(110) SnPb2Se2Te surface (I4/mmm, no. 139), 9.2 Å film by LDA → γ_surf 0.36 J/m²